DFT results

According to PBEsol with spin–orbit coupling + Landauer transport, the fcc Cu/CsCl-type OsSi interface with (111)/(110) orientation (ordered bottom → top, 18:8 lateral supercell, strained ≤1.5%, close-packed directions in parallel) (remark: the same calculation in r2SCAN missed its lab check on sharp joins of pure metals; an idealized interface) has a RA product of 6.49 fΩ m², a R̄ (incident from bottom Cu) of 89.4 %, an average electron reflection probability on incidence from the upper OsSi of 64.5 % and an areal Landauer conductance of 0.1185 ×10¹⁵ S/m².
According to scalar-relativistic CCSD(T), an isolated pair of neutral Fe and Ni atoms (lowest electronic state found, spin-unrestricted) (remark: unlike r2SCAN's) has a number of excess majority-spin electrons at a distance of 2 Å of 6.
According to r2SCAN+rVV10, the silicon (111) surface, fully hydrogen-terminated with one H per top Si atom, after adsorbing 6.9 H per nm² (surface unit cell of 1.15 nm²) (remark: a rebuilt layer, which a real surface needn't reach; this method missed its lab check on level shifts) has a vacuum-level shift ΔE<sub>vac</sub> from the unmodified surface, with the slab-interior potential as reference of 0.10 eV.
At the harmonic transition-state theory on r2SCAN+rVV10//rev-vdW-DF2 level, the reaction Al(dmap)Cl* → Al(dmap)* + Cl* on Al/Ni-terminated NiAl(110) (dmap: 1-dimethylamino-2-propoxide) (remark: the same calculation in rev-vdW-DF2 missed its lab check on barriers) shows a log10 of the forward rate constant in s⁻¹ at 200 °C of 4.9, a log10 of the forward rate constant in s⁻¹ at 300 °C of 6.3 and a log10 of the forward rate constant in s⁻¹ at 400 °C of 7.3.
According to PBE0-D3(BJ)/SMD//B3LYP-D4 with 12 explicit outer waters, Cu(H<sub>2</sub>O)<sub>4</sub>+ + C<sub>3</sub>H<sub>6</sub>NO<sub>2</sub>- = Cu(C<sub>3</sub>H<sub>6</sub>NO<sub>2</sub>)(H<sub>2</sub>O) + 3 H<sub>2</sub>O (in aqueous solution) (ligand, in any protonation state: L-alaninate) (remark: the same calculation in ωB97M-V/SMD missed its lab check; the method's mean absolute error on like measurements is 2.2 log units) has a log10 of the association constant at 25 °C of 8.3.
According to PBE0-D3(BJ), the gas-phase reaction YCp2(SMe) → YCp2 + SMe (remark: not checked against measurements) has a BDE_298 of 374.5 kJ/mol and a reaction entropy at 298 K and 1 bar of 165 J/(mol K).
According to r²SCAN, an O atom (bonded to 1 In and 2 Zn at 1.89 to 2.13 Å) in amorphous In-Ga-Zn oxide (In:Ga:Zn = 4:2:3) (defect-free, quenched sample 3) (remark: such values missed their lab check; a learned potential made the glass) has an electric quadrupole coupling constant C_Q of the O-17 nucleus of 5.48 MHz and a η (EFG) of 0.40.
According to r2SCAN-D4//ωB97X-D3(BJ), gaseous CrCl3 (name: chromium trichloride) (remark: not checked against measurements) has an ionization energy without geometry relaxation of 9.88 eV, an IP_ad of 9.75 eV, a vertical EA of 2.68 eV, an adiabatic EA of 3.29 eV and a VDE (anion) of 3.87 eV.
At the HSE06 level, the N_O defect in a-In-Ga-Zn-O with a cation ratio of In:Ga:Zn = 1:1:2 (O site, first coordination shell in the undefected structure: 2 Ga (1.84, 1.88 Å) + 1 Zn (1.97 Å)) (remark: a learned potential made the glass; not checked against measurements, and a related check on crystals missed; a single hole may be bound too weakly; one site in one model; includes a lasting rearrangement of the glass) shows a correlation energy U of -0.16 eV.
At the r2SCAN-D4//ωB97X-D3(BJ) level, gaseous SbH2(iPr) (name: dihydrido(isopropyl)antimony) (remark: not checked against measurements; the ion is at best metastable) shows an adiabatic EA of -0.47 eV and a VDE (anion) of 0.60 eV.
At the r2SCAN+rVV10 level, the reaction GaCH3(g) → GaCH3* (adsorption of a growth species) on clean Si(001)-2×1, with its top layer of Ge (2.36 nm² cell) (remark: its k-points omit Γ, so the gap may be too wide) shows a highest occupied level of the slab (before adsorption, relative to vacuum) of -5.35 eV, a lowest unoccupied level of the slab (before adsorption, relative to vacuum) of -4.47 eV, a highest occupied level of the slab (with the molecule adsorbed, relative to vacuum) of -5.12 eV and a lowest unoccupied level of the slab (with the molecule adsorbed, relative to vacuum) of -4.30 eV.
According to LAK on r2SCAN geometries, an O atom (bonded to 4 In; to 3 In without the defect; 2.75 Å from the defect) at interstitial H (charge +1; as a hydroxyl; nearest metals In at 2.7 Å, Ga at 2.7 Å, In at 2.7 Å, Ga at 2.8 Å and In at 2.9 Å) in amorphous In-Ga oxide (In:Ga = 1:1) (remark: such values missed their lab check; a learned potential made the glass; includes a lasting rearrangement of the glass) has an electric quadrupole coupling constant C_Q of the O-17 nucleus of 0.82 MHz.
According to DLPNO-CCSD(T)/CBS//B3LYP-D4 plus ωB97M-V/SMD solvation, the aqueous-phase reaction between S(O)<sub>2</sub>(OH)(OOH) and Si(OH)<sub>2</sub>(SiH<sub>3</sub>)<sub>2</sub> forming H<sub>2</sub>SO<sub>4</sub> and Si(OH)<sub>2</sub>(SiH<sub>3</sub>)(OSiH<sub>3</sub>) (pure water as a continuum only, non-dissociated solutes at 1 mol/L) (remark: checked against only a few measurements) has a reaction Gibbs energy Δ<sub>r</sub>G at 25 °C of -575.8 kJ/mol.
According to HSE06, an adatom of O on free-standing monolayer WSe2 (2H) under 4% biaxial tension (remark: the same atoms are lower as another defect; not checked against measurements) has a binding energy of the free neutral atom to the sheet (positive if bound) of 2.16 eV.
According to LAK + Boltzmann transport with a constant mean free path, B33 HfPt in No. 63 (r2SCAN-relaxed structure, a < c < b) (remark: not checked against measurements; the lattice has imaginary phonons at 295 K in one or more functionals) has a [ρ(B) − ρ(0)]/ρ(0) (orbital, B ⊥ J, mean of three axes, Bλ = 100 T nm) of 1.3 %, a [ρ(B) − ρ(0)]/ρ(0) (orbital, B ⊥ J, mean of three axes, Bλ = 1000 T nm) of 38 %, an orbital magnetoresistance with field parallel to current (average of three axes, B times mean free path = 100 T nm) of 0.66 % and an orbital magnetoresistance with field parallel to current (average of three axes, B times mean free path = 1000 T nm) of 15 %.
At the vdW-DF2 level, EtI adsorbed on bare Ru(0001) (coverage 0.99 per nm², reacted: split into C2H5 (on Ru) and I (on Ru), 1 I-C bond opened) (remark: the same calculation in r2SCAN+rVV10 missed its lab check; other products may be lower) shows a reaction energy for chemisorption from the gas, with reaction at the surface (negative = exothermic) of -1.93 eV.
At the HSE06-D3(BJ)//r2SCAN+rVV10 level, the reaction [C4H12NSi]* + Ru(acac)2(CO)2 → [C4H12NSi]Ru(acac)2(CO)* + CO (Ru(acac)2(CO)2 = bis(acetylacetonato)dicarbonylruthenium) at a full inhibitor layer of bis(dimethylamino)dimethylsilane (bound by SiMe2(NMe2)2 + H* → SiC4H12N* + C2H7N; 2.1 per nm²) on amorphous SiO2 with 4.1 OH per nm² (1.45 nm² cell) (remark: not checked against measurements; one patch of a glass that a learned potential made; the slab has a lower form) shows a ΔE<sub>TS</sub> (vs. separated reactants) of 1.44 eV, an activation energy E<sub>a</sub> referenced to the adsorbed state of 2.29 eV, a reaction energy from the separated reactants to the adsorbed products of 0.17 eV and an energy of the separated products relative to the separated reactants of 0.37 eV.
At the r2SCAN on HSE06 geometries level, C on O's site in monoclinic HfO2 in P21/c (charge +3, spin 1/2, on the O site with 3 Hf at a mean 2.08 Å, about C1 symmetry, nucleus: O with 1 C at 1.40 Å and 3 Hf at 2.19 to 2.60 Å, 1.4 Å from the atom with the most spin) (remark: in a test radical the isotropic part was over 25% off the all-electron value) shows an isotropic part of the ¹⁷O hyperfine tensor of -19.4 MHz and a ¹⁷O dipolar hyperfine coupling T (A∥ = a<sub>iso</sub> + 2T) of -14.7 MHz.
At the r²SCAN level, Al on the Ni site at the (110) twin boundary in MnP-type NiSi (solute coverage 1.47 atoms/nm²) shows a nearest-neighbour Al–Si spacing (minimum) of 2.47 angstrom, a nearest-neighbour Al–Ni spacing (minimum) of 2.56 angstrom, a Bader charge of the Al solute of 2.07 e and a Δδ<sub>n</sub> (normal expansion, relative to clean GB) of 0.07 angstrom.
At the optB88-vdW//rev-vdW-DF2 level, the reaction Al(CH3CH(CH2)CH3)3Cl* + ScCp2* → Sc(CH3CH(CH2)CH3)Cp2* + Al(CH3CH(CH2)CH3)2Cl* on Al/Sc-terminated Al3Sc(111) (remark: the same calculation in rev-vdW-DF2 missed its lab check) shows a ΔE‡ from the separately adsorbed reactants of 1.38 eV.
According to r²SCAN, the Ag impurity in the bcc-Mo Σ3(110) twist GB (solute coverage of one atom per 0.84 nm²) (remark: not checked against measurements) has a ΔE<sub>seg</sub>,FS from substitutional bulk Mo, minimum-energy site on either fracture surface, negative if bound of -1.90 eV.
According to HSE06 on r2SCAN geometries, an O atom (bonded to 1 In and 3 Zn at 2.01 to 2.12 Å) in amorphous 1:1:4 indium-gallium-zinc oxide (sample 2, generated by quenching, no defect introduced) (remark: such values missed their lab check; a learned potential made the glass) has an electric quadrupole coupling constant C_Q of the O-17 nucleus of 2.99 MHz.
According to scalar-relativistic CCSD(T), the boron–germanium neutral-atom pair in isolation (lowest electronic state found, relative to the separated-atom limit) (remark: not checked against measurements) has an interaction energy at a separation of 0.35 Å of 927.7 eV, an interaction energy at a separation of 0.4 Å of 672.9 eV, an interaction energy at a separation of 0.45 Å of 488.3 eV, an interaction energy at a separation of 0.5 Å of 355.2 eV, an interaction energy at a separation of 0.6 Å of 195.4 eV and an interaction energy at a separation of 0.7 Å of 114.5 eV.
At the LAK on r2SCAN geometries level, an O atom (bonded to 1 In and 2 Ga; to 2 In and 2 Ga without the defect; 2.21 Å from the defect) at an O vacancy (charge +2; the missing O was bonded to 1 In and 2 Ga; nearest metals Ga at 1.9 Å, Ga at 2.2 Å, In at 2.3 Å, Zn at 2.8 Å and Zn at 2.9 Å) in InGaZnO<sub>4</sub> with an amorphous structure (remark: such values missed their lab check; a learned potential made the glass) shows an electric quadrupole coupling constant C_Q of the O-17 nucleus of 5.00 MHz.